DFT results

Formula & Case & Method & Remark & Shortest interfacial H-La bond, adsorbate H to substrate La [Å] & Largest adsorption-induced change in Si-H bond length [Å] & Largest change in d(Si–Si) from the free to the adsorbed molecule [Å] \\
\hline
Si$_{2}$H$_{6}$ on OH-terminated hexagonal La$_{2}$O$_{3}$(0001) with 10.0 OH per square nanometre & molecularly adsorbed at 0.83 per nm² & r2SCAN+rVV10 & one of several forms of this termination; the surface is metastable, as it has a lower form & 2.86 & 0.007 & 0.000 \\